Computed values

crystal  case  theory  remark  Ir 4f7/2 BE (vs. EF, one-point calibration to experiment) [eV]  Ir 4f7/2 chemical shift referenced to the substrate's own Ir 4f7/2 line [eV]  Ir 4f7/2 CLS in the initial-state approximation, relative to the substrate peak [eV]  relaxation contribution to the Ir 4f7/2 chemical shift with respect to the substrate peak [eV]
bare Ir(111) surface  surface Ir atom (bonded to 9 Ir, and to Si of the adsorbate; 0.1 Å above the adsorbate-free surface's top heavy atom; one of 3 alike) beside reacted SiCl2 (split into ClSi (on Ir) and Cl (on Ir)), coverage 0.98 per nm²  r2SCAN ΔSCF on r2SCAN+rVV10 geometries  its lab check passed, but had no case like this; other products may be lower  60.40  -0.41  -0.52  0.11